Compound & Space group & Case & Theory & Remark & Result & measured \\
\hline
fluorite-type SnO2 & Fm-3m & - & r²SCAN & - & crystallographic density D$_x$ 7.648 g/cm^3; average nearest-neighbour interatomic distance 2.199 Å; a 5.077 Å; average nearest-neighbor distance at the 8-coordinate Sn site 2.199 Å & SnO2 (cassiterite, P42/mnm): density 6.9 g/cm³ (specific gravity) \\
VRu2Ga & Pm-3m & - & r²SCAN & - & crystallographic density D$_x$ 9.982 g/cm^3; average nearest-neighbour interatomic distance 2.573 Å; a 5.989 Å & - \\
monoclinic TaAu$_6$Ni$_2$ intermetallic & C2/m & - & r²SCAN & - & crystallographic density D$_x$ 17.03 g/cm^3; average nearest-neighbour interatomic distance 2.710 Å; a 9.241 Å; b-axis lattice constant 3.830 Å; unit-cell parameter c 8.553 Å; β angle of the conventional unit cell 107.6 degrees & - \\
ZnAuAg3 & P1 & - & r²SCAN & - & crystallographic density D$_x$ 11.65 g/cm^3; average nearest-neighbour interatomic distance 2.785 Å; b-axis lattice constant 6.520 Å & - \\
orthorhombic potassium indium selenide (KInSe) & Cmcm & - & GGA-PBEsol & - & crystallographic density D$_x$ 4.184 g/cm^3; average nearest-neighbour interatomic distance 2.933 Å; a 4.001 Å; b-axis lattice constant 17.70 Å; unit-cell parameter c 5.223 Å; average nearest-neighbor distance at the 2-coordinate Se site 2.736 Å & - \\
F & R-3m & - & HSE06+D3 & - & crystallographic density D$_x$ 1.953 g/cm^3 & F2 (solid): density 1.9 g/cm³ \\
orthorhombic Sr$_3$Si$_2$SnGe & Imm2 & - & r²SCAN & - & crystallographic density D$_x$ 4.319 g/cm^3; average nearest-neighbour interatomic distance 2.848 Å; a 4.258 Å; b-axis lattice constant 4.855 Å; unit-cell parameter c 18.98 Å; average nearest-neighbor distance at the 3-coordinate Si site 2.523 Å & - \\
cubic Au$_2$CuGa intermetallic & Fm$\bar{3}$m & - & r²SCAN & - & crystallographic density D$_x$ 14.23 g/cm^3; average nearest-neighbour interatomic distance 2.714 Å; a 6.267 Å; average nearest-neighbor distance at the 8-coordinate Ga site 2.714 Å & - \\
monoclinic niobium cadmium iodide (NbCdI$_4$) & C2/m & - & r2SCAN+D3(BJ) & doubtful: the cells may be in different spin or electronic states, so their differences needn't come from the stated change & crystallographic density D$_x$ 5.849 g/cm^3; average nearest-neighbour interatomic distance 2.858 Å; a 14.96 Å; b-axis lattice constant 3.892 Å; unit-cell parameter c 7.773 Å; β angle of the conventional unit cell 116.6 degrees & - \\
CoCs$_5$SeO$_2$ & P4/mmm & - & GGA-PBEsol & - & crystallographic density D$_x$ 4.401 g/cm^3; average nearest-neighbour interatomic distance 2.633 Å; a 5.820 Å; unit-cell parameter c 9.295 Å; average nearest-neighbor distance at the 2-coordinate Cs site 2.938 Å & - \\
rhombohedral AgNi$_2$AsO$_6$ & R3 & alternating spin-up and spin-down (10$\bar{1}$1) planes & r²SCAN & - & crystallographic density D$_x$ 6.394 g/cm^3; average nearest-neighbour interatomic distance 1.897 Å & - \\
monoclinic palladium ruthenium telluride (Pd$_3$RuTe$_6$) & Cm & - & GGA-PBEsol & - & crystallographic density D$_x$ 8.546 g/cm^3; average nearest-neighbour interatomic distance 2.653 Å; a 6.968 Å; b-axis lattice constant 4.020 Å; unit-cell parameter c 16.62 Å; β angle of the conventional unit cell 98.17 degrees & - \\
rhombohedral Sc$_2$SbS & R$\bar{3}$m & - & r²SCAN & - & crystallographic density D$_x$ 4.731 g/cm^3; average nearest-neighbour interatomic distance 2.724 Å; a 3.891 Å; unit-cell parameter c 19.57 Å; average nearest-neighbor distance at the 6-coordinate S site 2.668 Å & - \\
tetragonal TaPd$_9$Ga$_2$ intermetallic & I4/mmm & I4/mmm chemical order, 56% hetero-pairs & r²SCAN & - & crystallographic density D$_x$ 11.91 g/cm^3; average nearest-neighbour interatomic distance 2.721 Å; a 5.534 Å; unit-cell parameter c 23.28 Å & - \\
cubic Co$_7$In intermetallic & Fm$\bar{3}$m & - & r²SCAN & - & crystallographic density D$_x$ 9.056 g/cm^3; average nearest-neighbour interatomic distance 2.576 Å; a 7.286 Å; average nearest-neighbor distance at the 12-coordinate Co site 2.576 Å & - \\
monoclinic Al$_5$N$_3$As$_2$ & C2 & - & r²SCAN & - & crystallographic density D$_x$ 3.798 g/cm^3; average nearest-neighbour interatomic distance 2.020 Å; a 10.71 Å; b-axis lattice constant 4.866 Å; unit-cell parameter c 7.642 Å; β angle of the conventional unit cell 134.1 degrees & - \\
HfTaSi4C6 & Cm & - & r²SCAN & - & crystallographic density D$_x$ 6.394 g/cm^3; average nearest-neighbour interatomic distance 1.925 Å; a 5.542 Å; b-axis lattice constant 9.782 Å; unit-cell parameter c 5.536 Å; β angle of the conventional unit cell 109.8 degrees & - \\
tetragonal VRe$_8$ intermetallic & I4/mmm & - & GGA-PBEsol & - & crystallographic density D$_x$ 19.67 g/cm^3; average nearest-neighbour interatomic distance 2.632 Å; a 9.246 Å; unit-cell parameter c 3.043 Å; average nearest-neighbor distance at the 8-coordinate Re site 2.664 Å & - \\
monoclinic titanium molybdenum telluride (Ti$_2$MoTe$_6$) & C2/m & - & r2SCAN+rVV10 & - & crystallographic density D$_x$ 6.409 g/cm^3; average nearest-neighbour interatomic distance 2.742 Å; a 17.59 Å; b-axis lattice constant 3.695 Å; unit-cell parameter c 8.173 Å; β angle of the conventional unit cell 110.9 degrees & - \\
orthorhombic potassium tin hafnium selenide (K$_2$SnHfSe$_4$) & Cmmm & P2/m chemical order, 62% hetero-pairs & r²SCAN & - & crystallographic density D$_x$ 4.985 g/cm^3; average nearest-neighbour interatomic distance 2.808 Å & - \\
monoclinic Co$_4$PdFe intermetallic & Cm & - & GGA-PBEsol & - & crystallographic density D$_x$ 9.700 g/cm^3; average nearest-neighbour interatomic distance 2.453 Å; a 8.349 Å; b-axis lattice constant 2.533 Å; unit-cell parameter c 7.092 Å; β angle of the conventional unit cell 114.7 degrees & - \\
tetragonal nickel bismuth oxide (NiBiO$_4$) & I4$_1$md & - & r²SCAN & - & crystallographic density D$_x$ 7.870 g/cm^3; average nearest-neighbour interatomic distance 1.936 Å; a 6.731 Å; unit-cell parameter c 6.178 Å; average nearest-neighbor distance at the 4-coordinate Bi site 2.099 Å & - \\
orthorhombic copper manganese hafnium sulfide (Cu$_2$MnHfS$_4$) & Fmm2 & - & GGA-PBEsol & - & crystallographic density D$_x$ 5.250 g/cm^3; average nearest-neighbour interatomic distance 2.301 Å; a 7.620 Å; b-axis lattice constant 7.633 Å; unit-cell parameter c 10.63 Å; average nearest-neighbor distance at the 4-coordinate Hf site 2.401 Å & - \\
orthorhombic MnFeCoNi intermetallic & Pmmm & - & GGA-PBEsol & - & crystallographic density D$_x$ 8.983 g/cm^3; average nearest-neighbour interatomic distance 2.459 Å; a 3.465 Å; b-axis lattice constant 3.489 Å; unit-cell parameter c 3.493 Å; average nearest-neighbor distance at the 12-coordinate Co site 2.462 Å & - \\